When one impact of a neutral 14.3 eV Xe atom on Pt(111) without adsorbates (incident at 45° from the normal, on a line that passes 1.17 Å from Pt at the top and 1.94 Å from Pt at the top, slab at 0 K, depths below the host's highest atom, negative above it) is calculated with r2SCAN molecular dynamics (remark: one trajectory, not a mean), the nearest-neighbor distance d$_{NN}$ of the projectile at 1.3 fs is 4.45 Å, the nearest-neighbor distance d$_{NN}$ of the projectile at 16.5 fs is 3.98 Å, the nearest-neighbor distance d$_{NN}$ of the projectile at 30.6 fs is 3.51 Å, the nearest-neighbor distance d$_{NN}$ of the projectile at 44.8 fs is 3.11 Å, the nearest-neighbor distance d$_{NN}$ of the projectile at 59.1 fs is 2.70 Å and the nearest-neighbor distance d$_{NN}$ of the projectile at 74 fs is 2.18 Å.